* Ti2HfN3 [I4/mmm], substitutional oxygen impurity at the nitrogen site (ON) (next to 4 Hf and 2 Ti), 1/15 substitution: rSCAN mean density of states in a window of roughly ±0.4 eV centred on EF 0.381 states/eV per atom
* ordered Mg0.5Zn0.5O [R3m], (11-20) surface, film 4.8 angstroms in thickness: r2SCAN E_vac − E_VBM 5.62 eV
* D022-Ga3Ti: PET-OMat-S (machine-learned potential) formation energy -0.36 eV/atom
* ordered Cd0.5Hg0.5Te [P3m1], (11-20) surface, film 4.6 angstroms in thickness: PBEsol E_vac − E_VBM 5.37 eV
* Bi2Fe2Rb [I4/mmm], (101) surface, film 10.5 angstroms in thickness: PBEsol average nearest-neighbor distance 2.717 angstrom, vertical distance between the film's topmost and bottommost nuclei 9.247 angstrom, shortest interatomic contact 2.335 angstrom
* ZnWO4 [P2/c], (001) surface, 4.9 Å film: PBEsol electron affinity χ 3.99 eV
* Ta2ScYO8 [P2], neutral yttrium antisite on the tantalum site (YTa) (site 2 of 2), 24-atom host supercell: HSE06 computed widest band gap in the vicinity of the Fermi level 4.354 eV, computed ε(lowest unoccupied) − ε(highest occupied) 0.744 eV, total spin magnetic moment of the cell 2 μB, largest single-site spin moment (m_max) 0.612 μB
* WAs [P6_3mc], (10-10) surface, film 10.5 angstroms in thickness: PBE average nearest-neighbor distance 2.538 angstrom, vertical distance between the film's topmost and bottommost nuclei 8.415 angstrom, shortest interatomic contact 2.498 angstrom